Simulation summary

With r²SCAN, we obtain for the titanium manganese iron silicide Ti2MnFe2Si [Cmcm] a density of 6.16 g/cm³, a cohesive energy of 4.89 eV/atom and a states at Fermi level of 0.514 per eV per atom. With r²SCAN, we obtain for Mn4GeBi [P4/nmm] a density of 7.66 g/cm³, an energy above competing phases of 80 meV/atom, a cohesive energy of 3.22 eV/atom and a states at Fermi level of 0.64 per eV per atom. Calculations on the potassium niobium molybdenum oxide K2Nb4Mo2O17 [P-3m1] with HSE06 yield a theoretical least direct gap of 3.53 eV, a theoretical band gap with spin-orbit coupling of 3.49 eV, a density of 3.88 g/cm³ and an energy above competing phases of 38 meV/atom. With r2SCAN+rVV10, we obtain for C2S2Si3 [P-4m2] a volume of 14.5 Å³/atom. Calculations on a neutral missing O atom (V_O) in bismuth niobium oxide BiNb2O6 [Pnma] with r²SCAN yield a change of the net moment by a vacancy of -7.31 μB. With r²SCAN, we obtain for NiRh2 [Immm] a density of 11.40 g/cm³, an energy above competing phases of 42 meV/atom, a cohesive energy of 5.11 eV/atom and a states at Fermi level of 1.39 per eV per atom. Calculations on intermetallic Pa3Pt (110) [Pnma] with r²SCAN yield a work function of 3.60 eV. Calculations on the lanthanum bismuth gallium oxide La3Bi2Ga3O12 [I41/acd] with r²SCAN yield a volume of 14.7 Å³/atom. With r2SCAN+rVV10, we obtain for 1T-vanadium diselenide [P-3m1] a barrier to sliding of 2.56 meV/Å² and a barrier to sliding, at the harder gap if there are two of 2.56 meV/Å². With PBEsol, we obtain for a neutral missing O atom (V_O) in palladium platinum scandium oxide PdPt3Sc4O14 [R-3m] (O-rich limit) a formation energy of 2.29 eV. With HSE06, we obtain for the chromium rhodium oxide CrRhO3 [Pna21] a theoretical band gap of 3.14 eV. Calculations on AgHg2GaS4 [P42/n] with r²SCAN yield a magnetic moment of 0.00 μB/atom. With r²SCAN, we obtain for Ge4SSe3 [Pmn21] a density of 5.03 g/cm³, an energy above competing phases of 94 meV/atom and a cohesive energy of 3.42 eV/atom. Calculations on the hafnium beryllium silicide Hf3Be5Si [P-6m2] with r²SCAN yield a volume of 13.3 Å³/atom. With r²SCAN, we obtain for Be2GaN5Si2 (10-1) [P21] a surface energy of 2.14 J/m2. With r²SCAN, we obtain for Ti2B3 [Cmcm] a volume of 9.3 Å³/atom. Calculations on the thallium scandium indium oxide Tl2ScInO4 [P2/m] with HSE06 yield a theoretical band gap of 1.25 eV. With r²SCAN, we obtain for the molybdenum aluminum boride Mo3AlB8 [P6/mmm] a volume of 8.6 Å³/atom. Calculations on lead metasilicate (PbSiO3) [P2/c] with HSE06 yield a theoretical least direct gap of 4.35 eV, a theoretical band gap with spin-orbit coupling of 4.10 eV, a density of 6.14 g/cm³ and an energy above competing phases of -14 meV/atom. Measurements on it find a density of 6.49 g/cm³ (alamosite, monoclinic). Calculations on the tungsten rhenium oxide WReO6 [Fm-3m] with r²SCAN yield a magnetic moment of 0.00 μB/atom. With r²SCAN, we obtain for the (101) surface of SrMgPd [Pnma] a work function of 2.62 eV. With HSEsol, we obtain for CdGa2S4 [C2] a theoretical band gap of 2.92 eV. As measured, CdGa2S4 (I-4) has a band gap of 3.44 eV (single crystal, photoelectric measurements). With r²SCAN, we obtain for the calcium indium telluride Ca4In2Te5 [P-3m1] a shear modulus of 18 GPa and a Young's modulus of 44 GPa. Calculations on Ni2Pt9CuZn3Al [P4/mmm] with r²SCAN yield a formation energy of -0.45 eV/atom. With r2SCAN+U (on a learned potential's structures, which DFT didn't relax again where its forces were small, with any size correction from that potential's own relaxations), we obtain for fresnoite-type O8Rb2V3 a migration barrier for interstitial Cu along the easiest path of 1.15 eV. With r²SCAN, we obtain for MgFeSi2Te2 [C2/m] a volume of 20.2 Å³/atom. With r²SCAN, we obtain for the (111) face of barium strontium indium oxide Ba5SrIn4O12 [Cmmm] a surface energy of 0.80 J/m2. Calculations on the sodium palladium silicide NaPd3Si2 [P6/mmm] with r²SCAN yield a density of 6.58 g/cm³, an energy above competing phases of 98 meV/atom, a cohesive energy of 4.32 eV/atom and a states at Fermi level of 0.44 per eV per atom. Measurements on NaPd3Si2 (orthorhombic, Imm2) find a density of 6.68 g/cm³ (directly measured, not X-ray density). With r²SCAN, we obtain for the (20-1) surface of Ti5Re3OsPd [Pm] a surface energy of 2.97 J/m2. Calculations on Nb2Fe2GeSi [Pmc21] with r²SCAN yield a bulk modulus of 179 GPa. With DD-RSH-CAM with spin-orbit coupling, we obtain for the barium hafnium oxide Ba3Hf2O7 [I4/mmm] a theoretical band gap of 6.41 eV. With r²SCAN, we obtain for a dilute Cu solute in Co12Zn4N3 [Im-3m] a heat of solution of Cu of 0.14 eV, a heat of solution of Cu at saturation of 0.28 eV, a change of volume by one atom of Cu of 0.0 Å³ and an excess of the heat at saturation over that from the element of 0.14 eV.